compound  space group  system  theory  remark  result
α-Al2O3  R-3c, rhombohedral  chlorine–nitrogen complex (Cl_O–N_O), charge 0, atom: N with 4 Al at 1.83 to 1.92 Å, part of the defect  r2SCAN ΔSCF  such values missed their lab check  N 1s XPS chemical shift vs. N on the O site (q = -1) 0.60 eV; initial-state contribution to the N 1s core-level shift relative to substitutional N on the O site in charge state -1 0.72 eV; N 1s XPS shift due to final-state effects (referenced to nitrogen substituting for oxygen in the -1 charge state) -0.12 eV
hydroxylated α-cristobalite SiO2(101) (single silanols, 4.9 OH/nm²)  -  N atom (in C7H20HfN3; bonded to 2 C and Hf; one of 2 alike) of the adsorbed product of the step O-Hf(NEtMe)3* + MeNH2 → O-Hf(NHMe)(NEtMe)2* + HNEtMe (earlier: Hf(NEtMe)4 binds at O-H and loses NEtMe as HNEtMe), 0.61 nm⁻² coverage  HSE06 ΔSCF on r2SCAN+rVV10 geometries  not checked against measurements; the product may have lower forms  N 1s core-electron binding energy (CEBE) relative to that of N with 2 C and one Hf as bonded neighbors in the free TEMAH molecule 0.02 eV
wurtzite GaN  P63mc  P on N's site next to interstitial Ga, charge +3, atom: N with 5 Ga at 1.98 to 2.11 Å, 2.0 Å from the defect  HSE06 ΔSCF on r2SCAN geometries  such values missed their lab check  N 1s XPS chemical shift relative to the defect-free host 1.82 eV
bare Ru(0001)  -  N atom (bonded to 3 C, and to Ru of the surface; one of 2 alike) of intact adsorbed 1,3-dimethylimidazol-2-ylidene, coverage 0.99 per nm²  RPBE ΔSCF on r2SCAN+rVV10 geometries  not checked against measurements  core-level N 1s binding-energy shift (relative to N bonded to 3 C in gaseous IMe, after adding the adsorbate-free surface's work function) -0.64 eV